Computed values

Interstitial H (charge 0; as H on metal; nearest metals Zn at 1.7 Å, Ga at 3.0 Å, Zn at 3.4 Å, In at 3.4 Å and In at 3.5 Å) in non-crystalline In–Ga–Zn oxide with [In]:[Ga]:[Zn] = 2:1:2 was studied in hybrid DFT (HSE06) (remark: not checked against measurements; a learned potential made the glass; the structure isn't a minimum in HSE06), where its energy gained per defect on disproportionation into the two neighbouring charge states, positive if this form is never stable, hydride only at -1 equals 2.01 eV.
anatase-type TiO₂ containing 2 interstitial H and 1 Ti-site Be for every 16 formula units (most stable configuration found, fully relaxed cell, P1 symmetry, ideal anatase axes with a ≤ b) was studied in DFT (LDA) (remark: the same calculation in r2SCAN+rVV10 missed its lab check), where its proportion of the ionic dielectric response along a arising from the soft phonon equals 0.20 and its fraction of the c-axis ionic permittivity due to the soft mode equals 0.12.
Within ωB97M-V//ωB97X-D3(BJ), the gas-phase proton-transfer reaction SnCl₄ + CH₃CH₂OH → Sn(CH₃CH₂O)Cl₃ + HCl (remark: this method missed its lab check on activation energies; the saddle lies below the separated products) is found to have a ΔH‡(298 K) relative to separated reactants on the singlet surface of 40.5 kJ/mol.
Within r2SCAN on r2SCAN+rVV10 geometries, a Cl atom (in Cl2Sb; bonded to Sb; one of 2 alike) of the adsorbed product of the step N-H* + SbCl3 → N-SbCl2* + HCl on β-Si₃N₄(0001) surface with 6.0 NH₂ and 6.0 NH groups per nm² (adsorbate coverage of 0.67 per nm²) (remark: the product may have lower forms; less sure, as electrons probably drifted into a level that the hole pulls down) is found to have a final-state Bader charge of Cl, including the core-hole charge of 0.07 e and a Bader electrons gained by the adsorbate upon core-hole creation (overestimates the charge transfer) of 0.23.
Within DFT (r2SCAN), an O atom (bonded to 1 In, 1 Ga and 2 Zn at 1.87 to 2.18 Å) in a-InGaZnO₄ (cooling rate 3 K/ps) (quenched structure 6, no defects) (remark: such values missed their lab check; a learned potential made the glass) is found to have a ¹⁷O quadrupole coupling constant (C_Q) of -2.23 MHz and an electric field gradient asymmetry parameter of 0.72.
the reaction CH2CHCH2* + O* → CH2CHCH* + OH* on Pt(111) was studied in RPBE//rev-vdW-DF2, where its activation barrier with respect to the separately adsorbed reactants equals 1.47 eV.
Within r2SCAN+rVV10//rev-vdW-DF2, the reaction SiHF* → SiF* + H* on Ni/Si-terminated NiSi(010) (axes b < a < c) (remark: the same calculation in rev-vdW-DF2 missed its lab check) is found to have an activation energy from the adsorbed reactant of 0.49 eV.
Within HSE06 on r2SCAN geometries, an O atom (neighbours Ga at 1.97 Å (which has 6 O), In at 2.06 Å (5 O), In at 2.22 Å (6 O), Ga at 2.30 Å (5 O); 2.05 Å from the defect) at an O vacancy (charge +2; the missing O was bonded to 2 In and 1 Ga; nearest metals In at 2.2 Å, In at 2.2 Å, Ga at 2.9 Å, In at 3.1 Å and Ga at 3.2 Å) in amorphous indium-gallium oxide (2:1 In:Ga) (remark: such values missed their lab check; a learned potential made the glass) is found to have a ¹⁷O quadrupole coupling constant (C_Q) of 3.05 MHz and an electric field gradient asymmetry parameter of 0.66.
Within r2SCAN on r2SCAN+rVV10 geometries, a C atom (bonded to H and 2 C, and to Ir of the surface) of intact adsorbed (1,3-cyclohexadiene)(methylcyclopentadienyl)iridium on Ir(111) slab with a p(2×2) array of O adatoms in threefold fcc positions (¼ monolayer) (adsorbate coverage of 0.98 per nm²) (remark: partly dissociated, with a bond stretched by over 18%; a bond of the surface opens) is found to have a Bader atomic charge q(C) in the electronic ground state of -0.12 e, a final-state Bader charge of C, including the core-hole charge of -1.06 e and a Bader electrons gained by the adsorbate upon core-hole creation (overestimates the charge transfer) of 0.88.
gaseous CoCl2(OMe2) (name: dichloro(dimethyl ether)cobalt) was studied in G0W0@ωB97X-D3(BJ)//ωB97X-D3(BJ) (remark: not checked against measurements), where its vertical ionization energy from occupied level 1 (counted from the HOMO, degenerate levels as one) equals 10.1 eV, its vertical ionization energy from occupied level 2 (counted from the HOMO, degenerate levels as one) equals 10.4 eV, its vertical ionization energy from occupied level 3 (counted from the HOMO, degenerate levels as one) equals 10.6 eV, its vertical ionization energy from occupied level 4 (counted from the HOMO, degenerate levels as one) equals 10.7 eV, its vertical ionization energy from occupied level 5 (counted from the HOMO, degenerate levels as one) equals 10.8 eV and its vertical ionization energy from occupied level 6 (counted from the HOMO, degenerate levels as one) equals 11.2 eV.
Within HSE06-D3(BJ)//r2SCAN+rVV10, the reaction O-H* + Ga2Cl6 → O-Ga2Cl5* + HCl (first ligand exchange) on hydroxyl-terminated α-Al₂O₃(0001), 15.3 bridging OH per nm² (1.37 nm² simulation cell) (remark: not checked against measurements) is found to have an energy of the separated products relative to the separated reactants, at the best site found of -1.96 eV.
An ordered monolayer of the amine C18H39N (R-NH2 → RNH2*, R = octadecyl) on clean Rh(111) (4.6 molecules/nm², 2 per cell) was studied in rev-vdW-DF2 (remark: this kind of calculation missed its lab check), where its coating thickness t (highest atom of the surface before coating to highest atom of the monolayer, H ignored) equals 20.5 Å.
The band of the symmetric C-H stretch of CH3 bonded to O (3 modes per cell) at the reacting site after the step O-H* + Si(nPr)(OMe)3 → O-Si(OMe)3* + C3H8 on a-SiO₂ surface at a coverage of 4.1 OH/nm² (slab model with a cell area of 1.5 nm²) was studied in DFT-PBEsol (remark: one small patch, and a learned potential made the glass; the product may have lower forms), where its mean internuclear distance r of the bonds taking part in the stretch equals 1.104 Å.
an O vacancy with added N near the interface of amorphous Al2O3 on ZnO(11-20) (0.5 Å into the amorphous Al2O3 from interface 1) was studied in hybrid DFT (HSE06) (remark: one site in one model; includes a wider rearrangement of the stack; this method missed its lab check), where its E_t − E_v (+1/0), ZnO equals 1.87 eV.
Within harmonic transition-state theory on r2SCAN+rVV10//rev-vdW-DF2, the reaction TiF4* → TiF3* + F* on Al-terminated γ-TiAl(110) precovered with 17.5 Al per nm² (periodic surface cell of 1.37 square nanometres) (remark: the same calculation in rev-vdW-DF2 missed its lab check on clean surfaces' barriers; the saddle has no imaginary mode on a rigid slab; the slab's lower magnetic state isn't used; may be too fast, as any rise to the separated fragments isn't counted) is found to have a log10 k_fwd (s⁻¹) at 200 °C of 3.9, a log10 k_fwd (s⁻¹) at 300 °C of 5.6, a log10 k_fwd (s⁻¹) at 400 °C of 6.8 and a log10 of the reaction probability per gas-surface collision at 300 °C of 0.0.
The etch step (*Si)GeF3 → *SiF + GeF2(g) (GeF2 leaving) on Si(111), with one H on each top Si atom (1.15 nm² cell) was studied in rev-vdW-DF2//r2SCAN+rVV10 (remark: r2SCAN+rVV10 missed its lab check on barriers), where its kinetic barrier equals 0.92 eV.
Within rev-vdW-DF2, N(CH₃)₂ adsorbed on silicon-terminated TaSi₂(10-12) after deposition of 11.8 at./nm² of silicon (periodic surface cell of 1.53 square nanometres) (remark: this method missed its lab check on clean surfaces) is found to have a formation energy taking CH₄(g), NH₃(g) and H₂(g) as reference states of 0.75 eV and a ΔE_ads relative to the clean surface (positive = weaker adsorption) of 0.15 eV.
atomic N on the Si-terminated IrSi(011) surface (axes b < a < c, the most weakly bound atom of an adsorbed layer of 5.1 N atoms/nm² (4 per cell), with the others left on the surface, most stable site) was studied in rev-vdW-DF2 (remark: the layer reconstructs the surface, and other reconstructions may be lower; metastable, as a structure with two adatoms bonded lies lower), where its maximum host-atom displacement induced by all N atoms in the cell equals 1.38 Å and its N-induced host strain energy (supercell total for all N atoms) equals 4.04 eV.
Interstitial oxygen at the 30° Shockley partial with an boron core in BAs [#216] (Burgers vector 1/6⟨112⟩, line along ⟨110⟩, glide plane (111), core structure: glide set, with its core atoms paired along the line, one defect per 13.5 Å of line) was studied in dielectric-dependent r2SCAN hybrid on r2SCAN geometries (remark: the same calculation in r2SCAN missed its lab check in Si), where its segregation energy to the dislocation for charge state 0, sign chosen so that positive means attraction equals 2.28 eV.
Re [#194] was studied in DFT (r2SCAN) (remark: not checked against measurements), where its bulk ballistic conductance per unit area along [11-2-3] at 300 K equals 1.40 ×10¹⁵ S/m².
An F atom (bonded to Si; one of 3 alike) of intact adsorbed SiF3 on clean Cu(111) (adsorbate coverage of 1.14 per nm²) was studied in RPBE ΔSCF on r2SCAN+rVV10 geometries (remark: not checked against measurements), where its F 1s binding energy shift relative to F bonded to H in gas-phase HF (work function of the adsorbate-free surface added) equals -4.23 eV.
An H on metal at an O vacancy holding two H (charge 0) in amorphous indium-gallium oxide (1:5 In:Ga) was studied in LAK on r2SCAN geometries (remark: such values missed their lab check, which had only other elements; a learned potential made the glass; some sites include a lasting rearrangement of the glass), where its ²H quadrupole coupling e²qQ/h (C_Q), average magnitude over 16 sites equals 0.072 MHz, its smallest ²H NMR quadrupolar coupling magnitude C_Q in a set of 16 sites equals 0.040 MHz, its max. absolute ²H QCC (C_Q, 16 sites) equals 0.105 MHz, its 1σ variation over 16 sites in the unsigned ²H NMR quadrupolar coupling C_Q equals 0.020 MHz, its mean magnitude of the nuclear quadrupole coupling constant C_Q of ²H over the 5 sites bonded to 1 Ga equals 0.077 MHz and its mean magnitude of the nuclear quadrupole coupling constant C_Q of ²H over the 7 sites bonded to 2 Ga equals 0.073 MHz.
adsorbed CH₂OH on Ru(0001) (cyclopentadienyl precoverage 1.3 nm⁻²) (periodic surface cell of 1.59 square nanometres) was studied in rev-vdW-DF2 (remark: this method missed its lab check on clean surfaces; the clean surface's cell may differ in width), where its ΔE_ads relative to the clean surface (positive = weaker adsorption) equals 0.05 eV.
Within RPBE on rescaled r2SCAN geometries, interstitial Br in Ni₂Si [#62] (preferred site, Br from HBr with H₂ evolution) (remark: not checked against measurements; the whole cell distorts with the interstitial, so it may depend much on the cell's size; the small cell strains the interstitial, raising its energy) is found to have a solution energy E_sol excluding zero-point energy of 7.56 eV and a solution energy including r2SCAN zero-point energy of 7.56 eV.
Within ωB97M-V//r2SCAN+rVV10, the reaction Hf(OH)3* + Cl* → Hf vacancy + HfCl(OH)3(g) at a top Hf atom (originally bonded to 4 O and 3 Cl) on chlorinated m-HfO₂(-111) with 9.2 Cl/nm² (in-plane supercell area: 1.31 nm2) (remark: not checked against measurements; a state may be metastable; includes the strain of a crowded layer; may include a rearrangement of the surface) is found to have a desorption energy (E_des) of the etch product of 4.02 eV.
ZrO₂ (polar orthorhombic Pca2₁) doped with La on 6.25% of the cation sublattice and charge-balanced by vacancies on 1.56% of O sites (epitaxially strained to the (111) plane of the polar phase at +2% biaxial strain, in its own lowest-energy orientation, single Zr₃₀La₂O₆₃ SQS) was studied in DFT-PBEsol (remark: not checked against measurements), where its film energy relative to the polar orthorhombic phase (Pca2_1) film equals 0.0 meV per formula unit.
an O vacancy with added 2 H near the interface of Al2O3 on cation-terminated In0.5Ga0.5As(001) (0.1 Å into the In0.5Ga0.5As from interface 1, the upper cation-terminated (001) face of In0.5Ga0.5As against Al2O3) was studied in HISS (remark: one site in one model; a metastable level in HSE06; the passivant doesn't stay bonded at the defect; the same calculation in HSE06 missed its lab check), where its E_t − E_v (+4/+3), In₀.₅Ga₀.₅As equals 0.44 eV.
Sn on P's site in zinc-blende GaP [F-43m] (charge 0, spin 1/2, about C1 symmetry, nucleus: Ga with 3 P at 2.33 to 2.34 Å and 1 Sn at 2.66 Å, 2.66 Å from the atom with the most spin) was studied in hybrid DFT (HSE06) (remark: the isotropic part lacks core polarization), where its ⁶⁹Ga principal hyperfine coupling constant (smallest in magnitude) equals 42.5 MHz, its intermediate-magnitude principal value of the ⁶⁹Ga hyperfine tensor equals 43.6 MHz and its ⁶⁹Ga A-tensor eigenvalue of largest magnitude equals 227 MHz.
rock salt AlN with In on 4.17% of the cation sites and La on 4.17% of the cation sites (stress-free, one quasi-random Al44In2La2N48 cell) was studied in r2SCAN+rVV10 (remark: not checked against measurements), where its lattice parameter a equals 4.148 Å.
the decomposition of SiH₂Cl₂* to SiH₂Cl* + Cl* over silicon-terminated tetragonal WSi₂(112) with preadsorbed bromine (6.4 atoms/nm²) (periodic surface cell of 1.24 square nanometres) was studied in optB88-vdW//rev-vdW-DF2 (remark: the same calculation in rev-vdW-DF2 missed its lab check on clean surfaces' barriers; the surface itself rearranges; the layer rearranges into a higher form than its reference, and a lower one may exist; the layer has a lower arrangement that the search missed), where its reverse E_a relative to isolated adsorbed products equals 2.04 eV.
Within DFT (r2SCAN), InP [#186] (wurtzite, (0001)[1-100] shear, all other stress components relaxed) is found to have a ΔV/V_0 at shear strain γ = 21% of -1.4 %, a ΔV/V_0 at shear strain γ = 24.5% of -2.0 %, a ΔV/V_0 at shear strain γ = 28% of -2.8 %, a ΔV/V_0 at shear strain γ = 31.5% of -3.6 %, a ΔV/V_0 at shear strain γ = 35% of -4.5 % and a ΔV/V_0 at shear strain γ = 38.5% of -5.5 %.
Within rev-vdW-DF2//r2SCAN+rVV10, the reaction HF(g) → HF(surface, split or whole) on fluorinated rutile GeO₂(110) surface (5.6 terminal and 5.6 bridging F per nm²) after adsorption of 7.5 HF per nm² (in-plane supercell area: 1.07 nm2) (remark: not checked against measurements; a rebuilt layer, which a real surface needn't reach; sensitive to the slab's thickness) is found to have a mean ΔE_rxn from zero up to this coverage of -0.61 eV and a mean ΔE_rxn from 5.6 nm⁻² up to this coverage of -0.78 eV.